Calculated properties

Crystal  System  Theory  Remark  Electromechanical coupling kt² [%]
wurtzite AlN with Zn on 16.7% of the cation sites and Si on 16.7% of the cation sites  (0001) film at -1% biaxial strain, one quasi-random Al32Zn8Si8N48 cell  DFT (LDA)  the same calculation in r2SCAN+rVV10 missed its lab check  3.6
wz-Al<sub>0.67</sub>Sc<sub>0.33</sub>N alloyed with As at an anion fraction of 4.17%  stress-free, one quasi-random Al32Sc16N46As2 cell  DFT-PBEsol  the same calculation in r2SCAN+rVV10 missed its lab check  14.2
wurtzite GaN alloyed with Lu at 8.33% of the cation sites  (0001) film at +1% biaxial strain, one quasi-random Ga44Lu4N48 cell  DFT-r2SCAN  not checked against measurements  3.9
wurtzite Al0.75Sc0.25N with Zr on 12.5% of the cation sites and compensating vacancies on 4.17% of the cation sites  stress-free, one quasi-random Al28Sc12Zr6N48 cell  DFT (LDA)  the same calculation in r2SCAN+rVV10 missed its lab check  27.8
w-GaN:(Mg,O) with Mg substituting 4.17% of cations and O substituting 4.17% of anions  stress-free, one quasi-random Ga46Mg2N46O2 cell  DFT (LDA)  not checked against measurements  2.0
wurtzite AlN with Li on 8.33% of the cation sites and Ti on 16.7% of the cation sites  stress-free, one quasi-random Al36Ti8Li4N48 cell  DFT-r2SCAN  the same calculation in r2SCAN+rVV10 missed its lab check  11.7
wurtzite AlN alloyed with Mg and W at 12.5% and 4.17% of the cation sites, respectively  stress-free, one quasi-random Al40Mg6W2N48 cell  DFT-PBEsol  the same calculation in r2SCAN+rVV10 missed its lab check  12.1
wurtzite GaN alloyed with Mg and Zr at 25% and 25% of the cation sites, respectively  stress-free, one quasi-random Ga24Mg12Zr12N48 cell  DFT (LDA)  not checked against measurements  27.3